Simulation summary

CrLiSe2(11-20) (space group P-3m1), 10.9 Å film
functional: r2SCAN+rVV10
CBM depth below vacuum: 4.98 eV

Pt2YCa(110) (space group Fm-3m), 12.1 Å film
functional: DFT-HSE06
work function: 3.02 eV

AlB2-type MgB2 (space group P6/mmm), Nb_{Mg} defect, 12.5% Nb
functional: DFT-HSE06
density of electronic states g(E) within roughly 0.4 eV on either side of the Fermi level: 0.205 states/eV per atom

Au3GaSn (space group P21/m), (010) surface, 8.4 Å film
functional: HSE12s+SOC
remark: doubtful: it includes the strain energy of another functional's geometry
E_surf: 0.74 J/m²

NaKTeBr6 (space group P312)
functional: DFT-PBEsol
bulk modulus B_0: 9 GPa

NiRuW2(100) (space group I4/mmm), 7.6 Å film
functional: DFT-HSE06
density of electronic states g(E) within roughly 0.2 eV on either side of the Fermi level: 0.597 states/eV per atom

Zn5Rh6B(001) (space group Immm), 18.4 Å film
functional: vdW-DF2
density of electronic states g(E) within roughly 0.2 eV on either side of the Fermi level: 0.573 states/eV per atom

In2Se2S3 (space group C2/m)
functional: B3PW91
calculated bandgap: 1.77 eV

Au2CeGe2 (space group Fmmm)
functional: DFT-r2SCAN
remark: doubtful
cell volume per atom: 20.6 Å^3/atom

Al2ScSi2 (space group P-3m1)
functional: DFT-r2SCAN
cell length a: 4.118 Å
unit cell dimension c: 6.279 Å
mass density: 2.792 g/cm^3
mean NN distance: 2.542 Å
shortest interatomic contact: 2.468 Å

MnInScSe3 (space group Cmcm)
functional: PET-OMat-S (machine-learned potential)
remark: not the ground state
Hill-averaged shear modulus G_H: 11.11 GPa
E_VRH: 29.33 GPa
Poisson's ratio from the Hill-averaged bulk and shear moduli: 0.320
longitudinal acoustic velocity (polycrystalline average): 2.922 km/s
transverse elastic wave velocity in the polycrystal: 1.502 km/s
elastic Debye temperature θ_D: 170.4 K

Y8CSe3S4 (space group R-3m), neutral V_{Y} defect (next to 3 S and 3 Se), 32-atom cell
functional: HSE12s
density of electronic states g(E) within roughly 0.4 eV on either side of the Fermi level: 0.301 states/eV per atom

HfTlSe2Cl (space group P21/m)
functional: DFT-PBEsol
E_form: -1.19 eV/atom

GaAu2Sr5 (space group Fmmm)
functional: DFT-r2SCAN
cell length a: 11.85 Å
b: 11.85 Å
unit cell dimension c: 15.52 Å

YLiS2 (space group I41/amd), neutral Li_{Y} defect, 32-atom cell, from the pure elements
functional: PET-OMat-S (machine-learned potential)
formation energy: 5.61 eV

Sc6As3Sb2Bi (space group C2/m)
functional: SCAN
remark: doubtful: it includes the strain energy of another functional's geometry
E_form: -1.24 eV/atom

ordered AlP0.4Sb0.6 (space group Imm2)
functional: DFT (LDA)
remark: doubtful: it includes the strain energy of another functional's geometry
E_form: -0.28 eV/atom

In4GaP3Sb2 (space group Imm2)
functional: DFT-HSE06
calculated bandgap: 0.46 eV

MnCr2, slab model of the (0001) surface, about 12 Å thick ({111} on the underlying cubic axes), with V for the outermost Cr
functional: DFT-r2SCAN
work function: 3.50 eV

PtCo(11-20) (space group R3m), 6.7 Å film
functional: BEEF-vdW
total magnetic moment per atom: 1.11 μB per atom

MgRuIn2 (space group Cmcm), Ag substituting for Ru, 1 in 6
functional: r2SCAN+rVV10
density of electronic states g(E) within roughly 0.4 eV on either side of the Fermi level: 0.433 states/eV per atom

La2Sb(001) (space group P4/nmm), 9.0 Å film
functional: r2SCAN+SOC
density of electronic states g(E) within roughly 0.2 eV on either side of the Fermi level: 1.427 states/eV per atom

Ga5N2P3 (space group Cm), neutral Ga vacancy (site 4 of 5), 30-atom cell
functional: DFT-r2SCAN
average outward displacement of the defect's nearest neighbors: 0.334 Å
maximum host-atom displacement: 0.604 Å

Ca4PBr5 (space group C2/m), Sb_{P} defect, 1 in 4
functional: DFT-PBEsol
calculated largest spacing between adjacent energy levels near the Fermi level: 1.723 eV
calculated E_LUMO − E_HOMO: 1.723 eV